Computed values

Q: What does r2SCAN+rVV10 give for the reaction Hf(HCOO)2* + 2 F* → Hf vacancy + HfF2(HCOO)2(g) at a top Hf atom (originally bonded to 5 F and 1 O) on amorphous HfO₂ surface with an F coverage of 6.7 nm⁻² (lateral cell area of 1.19 nm²) (remark: not checked against measurements; one patch of a glass that a learned potential made; the surface is metastable, as it has a lower form)?
A: The desorption energy of the etching product is 5.42 eV.

Task: estimate the HSE06-D3(BJ)//r2SCAN+rVV10 result for the reaction AlI2* + F* → Al vacancy + AlFI2(g) at a top Al atom (originally bonded to 5 F) on glassy AlF₃ (lateral cell area of 1.39 nm²) (remark: not checked against measurements; one site of one small amorphous model).
Answer: desorption energy of the etching product 3.62 eV

Task: estimate the rev-vdW-DF2//r2SCAN+rVV10 result for the reaction Hf* + 4 F* → HfF4(g) at the added Hf atom (originally bonded to 6 F) on HfF4(100) with one added HfF4 unit (1.52 nm² cell) (remark: not checked against measurements).
Answer: desorption energy of the etching product 1.39 eV

Q: What does ωB97M-V//r2SCAN+rVV10 give for the reaction Zn(CH3CN)2* + 2 Cl* → Zn vacancy + ZnCl2(CH3CN)2(g) at a top Zn atom (originally bonded to 4 Cl) on (100)-oriented δ-ZnCl₂ surface (lateral cell area of 1.82 nm²) (remark: not checked against measurements; a state may be metastable)?
A: The desorption energy of the etching product is 2.36 eV.

Task: estimate the HSE06-D3(BJ)//r2SCAN+rVV10 result for the reaction InI* + 2 F* → In vacancy + InF2I(g) at a top In atom (originally bonded to 6 F) on InF₃ (011̄2) surface (lateral cell area of 1.17 nm²) (remark: not checked against measurements).
Answer: desorption energy of the etching product 4.52 eV

Q: What does r2SCAN+rVV10 give for the reaction Al(hfac)3* → Al vacancy + Al(hfac)3(g) at a top Al atom (originally bonded to 4 F and 2 O) on amorphous AlOF (in a rebuilt form of the surface, 1.39 nm² cell) (remark: not checked against measurements; a state may be metastable; crowded by its periodic images; one site of one small amorphous model)?
A: The desorption energy of the etching product is 2.70 eV.

Task: estimate the HSE06-D3(BJ)//r2SCAN+rVV10 result for the reaction Co(CO)2* + 2 Cl* → Co vacancy + CoCl2(CO)2(g) at a top Co atom (originally bonded to 5 Cl) on CoCl2(10-14) (1.49 nm² cell) (remark: not checked against measurements; another spin state is close in energy).
Answer: desorption energy of the etching product 1.53 eV

Q: What does r2SCAN+rVV10 give for the reaction Al(CH3)2* + F* → Al vacancy + AlF(CH3)2(g) at a top Al atom (originally bonded to 3 F and 3 O) on fluorinated alpha-Al₂O₃(0001), 10.2 F/nm² (rebuilt surface, 1.37 nm² simulation cell) (remark: not checked against measurements; a state may be metastable; the starting site has a lower form; the surface has many rebuilt forms, and lower ones may exist)?
A: The desorption energy of the etching product is 3.35 eV.

Task: estimate the ωB97M-V//r2SCAN+rVV10 result for the reaction SnCl* + 3 F* → Sn vacancy + SnF3Cl(g) at a top Sn atom (originally bonded to 5 O and 1 F) on fluorinated rutile SnO₂(110) surface with F coverage of 9.3 nm⁻² (lateral cell area of 1.29 nm²) (remark: not checked against measurements; sensitive to the slab's thickness).
Answer: desorption energy of the etching product 5.84 eV

Task: estimate the rev-vdW-DF2//r2SCAN+rVV10 result for the reaction La(NMe3)* + 3 F* → La vacancy + LaF3(NMe3)(g) at a top La atom (originally bonded to 9 F) on LaF3(0001) (1.33 nm² cell) (remark: not checked against measurements).
Answer: desorption energy of the etching product 5.11 eV

Q: What does r2SCAN+rVV10 give for the reaction Ga(HCOO)2* + F* → Ga vacancy + GaF(HCOO)2(g) at a top Ga atom (originally bonded to 3 F and 2 O) on fluorinated β-phase Ga₂O₃(010) with 11.6 F per square nanometre (lateral cell area of 1.37 nm²) (remark: not checked against measurements; the surface is metastable, as it has a lower form)?
A: The desorption energy of the etching product is 5.92 eV.

Task: estimate the ωB97M-V//r2SCAN+rVV10 result for the reaction ZrCl4* → Zr vacancy + ZrCl4(g) at a top Zr atom (originally bonded to 6 F) on glassy ZrF₄ (lateral cell area of 1.39 nm²) (remark: not checked against measurements; a state may be metastable; one site of one small amorphous model).
Answer: desorption energy of the etching product 1.49 eV

Q: What does rev-vdW-DF2//r2SCAN+rVV10 give for the reaction Zn(OiPr)* + F* → Zn vacancy + ZnF(OiPr)(g) at a top Zn atom (originally bonded to 4 F and 1 O) on fluorinated wurtzite ZnO(10-10), with 11.9 F per nm² (1.34 nm² cell) (remark: not checked against measurements; the surface is metastable, as it has a lower form)?
A: The desorption energy of the etching product is 2.76 eV.

Q: What does r2SCAN+rVV10 give for the reaction Mg(OCH3)2* → Mg vacancy + Mg(OCH3)2(g) at a top Mg atom (originally bonded to 5 Cl) on MgCl₂ (101̄4) surface (lateral cell area of 1.56 nm²) (remark: not checked against measurements)?
A: The desorption energy of the etching product is 4.67 eV.

Q: What does ωB97M-V//r2SCAN+rVV10 give for the reaction Hf(acac)3* + F* → HfF(acac)3(g) at the added Hf atom (originally bonded to 6 F) on HfF4(100) with one added HfF4 unit (1.52 nm² cell) (remark: not checked against measurements; a state may be metastable; crowded by its periodic images)?
A: The desorption energy of the etching product is 3.87 eV.

Task: estimate the RPBE//r2SCAN+rVV10 result for the reaction Ni(C2H5)* + Cl* → Ni vacancy + NiCl(C2H5)(g) at a top Ni atom (originally bonded to 5 Cl) on NiCl2(10-14) (1.44 nm² cell) (remark: not checked against measurements; another spin state is close in energy; its electronic state is in doubt).
Answer: desorption energy of the etching product 0.28 eV

Q: What does RPBE//r2SCAN+rVV10 give for the reaction In(OCH3)3* → In vacancy + In(OCH3)3(g) at a top In atom (originally bonded to 3 O and 3 F) on fluorinated In₂O₃(111) surface of the bixbyite phase at a F coverage of 3.4 nm⁻² (lateral cell area of 1.78 nm²) (remark: not checked against measurements)?
A: The desorption energy of the etching product is 3.91 eV.

Task: estimate the r2SCAN+rVV10 result for the reaction Ga(hfac)* + 2 F* → Ga vacancy + GaF2(hfac)(g) at a top Ga atom (originally bonded to 6 F) on hexacoordinate site on the (011̄2) face of GaF₃ (lateral cell area of 2.01 nm²) (remark: not checked against measurements).
Answer: desorption energy of the etching product 4.89 eV

Q: What does RPBE//r2SCAN+rVV10 give for the reaction Hf(hfac)2* + 2 F* → Hf vacancy + HfF2(hfac)2(g) at a top Hf atom (originally bonded to already come out onto the surface, 6.3 Å from its site, and has 6 F) on fluorinated monoclinic HfO2(-111), with 18.3 F per nm² (in a rebuilt form of the surface, 1.31 nm² cell) (remark: not checked against measurements; crowded by its periodic images; the surface has many rebuilt forms, and lower ones may exist; the surface is metastable, as it has a lower form)?
A: The desorption energy of the etching product is 0.09 eV.

Q: What does rev-vdW-DF2//r2SCAN+rVV10 give for the reaction Co(HCOO)2* + 2 H* (on O) → Co vacancy holding 2 H + Co(HCOO)2(g) at a top Co atom (originally bonded to 5 O) on clean CoO(100) surface (lateral cell area of 1.42 nm²) (remark: not checked against measurements; a structure isn't fully relaxed; its electronic state is in doubt)?
A: The desorption energy of the etching product is 3.12 eV.

Q: What does HSE06-D3(BJ)//r2SCAN+rVV10 give for the reaction YCl3(PMe3)* + 3 H* (on O) → Y vacancy holding 3 H + YCl3(PMe3)(g) at a top Y atom (originally bonded to 5 O) on bare (111) facet of bixbyite-structured Y₂O₃ (lateral cell area of 1.94 nm²) (remark: not checked against measurements; a state may be metastable)?
A: The desorption energy of the etching product is 6.83 eV.

Q: What does HSE06-D3(BJ)//r2SCAN+rVV10 give for the reaction Zr(NMe2)* + 3 F* → Zr vacancy + ZrF3(NMe2)(g) at a top Zr atom (originally bonded to already come out onto the surface, 6.4 Å from its site, and has 6 F) on surface-fluorinated monoclinic ZrO₂(1̄11) (F coverage: 18.0 atoms/nm²) (rebuilt surface, 1.33 nm² simulation cell) (remark: not checked against measurements; includes a rearrangement of the surface; the surface has many rebuilt forms, and lower ones may exist; the surface is metastable, as it has a lower form)?
A: The desorption energy of the etching product is 2.81 eV.